Calculated properties

initially bare TiN(100), with N replaced by O at 1.4 per nm², recoil ejection of O from the surface, kick along the outward normal to the O atom, which has 5 O-Ti bonds to the surface and lies 0.14 Å below the highest atom, 0.71 nm² cell at 0 K, one trajectory after a recoil of 8.929 eV / r2SCAN molecular dynamics / atomic-sphere magnetic moment of the O at t = 5.25 fs 0.00 Bohr magnetons / atomic-sphere magnetic moment of the O at t = 10.77 fs 0.00 Bohr magnetons / atomic-sphere magnetic moment of the O at t = 15.81 fs 0.00 Bohr magnetons / atomic-sphere magnetic moment of the O at t = 22.83 fs 0.00 Bohr magnetons / atomic-sphere magnetic moment of the O at t = 31.69 fs 0.79 Bohr magnetons / atomic-sphere magnetic moment of the O at t = 41.08 fs 0.96 Bohr magnetons